| Crystal | System | Functional | Remark | Result |
|---|---|---|---|---|
| Al on Ta's site in amorphous TaB2 | mean over sites | PBEsol on r²SCAN geometries | not checked against measurements; a learned potential made the glass | substitution energy (against bulk Al and bulk Ta) 1.72 eV |
| one Ge atom replacing one Al atom 4.0 Å under the Al-terminated (110) face of Al₃Ta | - | RPBE on rescaled rev-vdW-DF2 geometries | the same calculation in rev-vdW-DF2 missed its lab check on pure metals | substitution energy (Ge taken from solid Ge, Al returned to solid Al) 0.47 eV |
| Ni₂Si(100) (δ phase, Ni termination) with Pt on one top-plane Ni site | axes chosen so that b < a < c | rev-vdW-DF2 | this method missed its lab check on pure metals; the clean slab may be magnetic; run without spin, though it may be magnetic | substitution energy (Pt taken from solid Pt, Ni returned to ferromagnetic solid Ni) -0.29 eV |
| NiSi(010) slab with one N atom substituted at the Ni site 0.1 Å below its Ni/Si-terminated surface | indexed with b < a < c, N off-site after relaxation | RPBE on rescaled rev-vdW-DF2 geometries | the same calculation in rev-vdW-DF2 missed its lab check on pure metals | substitution energy (N taken from gaseous NH3 minus 3/2 H2, Ni returned to ferromagnetic solid Ni) 1.37 eV; segregation energy (from the like site 5.0 Å deep, negative if this site is favored) -1.86 eV |
| Rh(100) slab with a single Sb-for-Rh substitution at 1.8 Å depth | - | BEEF-vdW on rescaled rev-vdW-DF2 geometries | the same calculation in rev-vdW-DF2 missed its lab check on pure metals | substitution energy (Sb taken from gaseous SbH3 minus 3/2 H2, Rh returned to solid Rh) -1.94 eV; segregation energy (from the like site 3.7 Å deep, negative if this site is favored) -0.18 eV |
| Cu_Ir defect 0.3 Å beneath the Al/Ir-terminated (110) surface of IrAl | - | BEEF-vdW on rescaled rev-vdW-DF2 geometries | the same calculation in rev-vdW-DF2 missed its lab check on pure metals | substitution energy (Cu taken from solid Cu, Ir returned to solid Ir) 0.77 eV; segregation energy (from the like site 4.4 Å deep, negative if this site is favored) -0.77 eV |
| Si-terminated ZrSi₂(021) with one Si atom in the surface plane replaced by Cl | axes c < a < b, Cl relaxes off the site | r²SCAN+rVV10 on rescaled rev-vdW-DF2 geometries | the same calculation in rev-vdW-DF2 missed its lab check on pure metals | substitution energy (Cl taken from gaseous HCl minus ½ H2, Si returned to solid Si) -1.98 eV; segregation energy (from the like site 5.6 Å deep, negative if this site is favored) -4.04 eV |
| Cu(100) slab with a single Pt-for-Cu substitution at 3.6 Å depth | - | r²SCAN+rVV10 on rescaled rev-vdW-DF2 geometries | the same calculation in rev-vdW-DF2 missed its lab check on pure metals | substitution energy (Pt taken from solid Pt, Cu returned to solid Cu) -0.61 eV; segregation energy (from the like site 5.4 Å deep, negative if this site is favored) 0.01 eV |
| B substituting for one Al atom in the outermost atomic layer of Al-terminated θ-CuAl₂(001) | B displaced from the lattice site after relaxation | BEEF-vdW on rescaled rev-vdW-DF2 geometries | the same calculation in rev-vdW-DF2 missed its lab check on pure metals | substitution energy (B taken from gaseous BH3 minus 3/2 H2, Al returned to solid Al) 0.34 eV |
| W_Ni defect 0.2 Å beneath the Al/Ni-terminated (110) surface of NiAl | - | RPBE on rescaled rev-vdW-DF2 geometries | the same calculation in rev-vdW-DF2 missed its lab check on pure metals | substitution energy (W taken from solid W, Ni returned to ferromagnetic solid Ni) 2.40 eV; segregation energy (from the like site 4.2 Å deep, negative if this site is favored) 0.07 eV |
| B in place of one Si atom 4.5 Å below the Si-terminated hexagonal MoSi2(10-11) surface | - | RPBE on rescaled rev-vdW-DF2 geometries | the same calculation in rev-vdW-DF2 missed its lab check on pure metals | substitution energy (B taken from gaseous BH3 minus 3/2 H2, Si returned to solid Si) 0.62 eV |
| Si/Ti-terminated (210) face of TiSi with one carbon atom substituted at a top-layer silicon site | axes b < c < a | r²SCAN+rVV10 on rescaled rev-vdW-DF2 geometries | the same calculation in rev-vdW-DF2 missed its lab check on pure metals | substitution energy (C taken from gaseous CH4 minus 2 H2, Si returned to solid Si) 2.65 eV; segregation energy (from the like site 5.0 Å deep, negative if this site is favored) -0.50 eV |
| N in place of one Si atom 2.5 Å below the Si-terminated tetragonal WSi2(112) surface | N relaxes off the site | rev-vdW-DF2 | this method missed its lab check on pure metals; metastable, as a structure with a displaced host atom lies lower | substitution energy (N taken from gaseous NH3 minus 3/2 H2, Si returned to solid Si) 2.78 eV; segregation energy (from the like site 4.4 Å deep, negative if this site is favored) -1.14 eV |
| amorphous Cu₅₀Zr₅₀ with one Zr atom replaced by Al | site average | r2SCAN meta-GGA | not checked against measurements; a learned potential made the glass; only 1 site gave a value | substitution energy (against bulk Al and bulk Zr) -0.51 eV |
| In in place of one Si atom 4.4 Å below the Si-terminated C54-TiSi2(111) surface | axes a < b < c | BEEF-vdW on rescaled rev-vdW-DF2 geometries | the same calculation in rev-vdW-DF2 missed its lab check on pure metals; the clean surface is partly reconstructed | substitution energy (In taken from gaseous InH3 minus 3/2 H2, Si returned to solid Si) -0.14 eV |
| C in place of one Ir atom 0.7 Å below the stepped Ir(211) surface | C relaxes off the site | RPBE on rescaled rev-vdW-DF2 geometries | the same calculation in rev-vdW-DF2 missed its lab check on pure metals; metastable, as a structure with a displaced host atom lies over 1 eV lower | substitution energy (C taken from gaseous CH4 minus 2 H2, Ir returned to solid Ir) 3.56 eV; segregation energy (from the like site 4.6 Å deep, negative if this site is favored) -0.76 eV |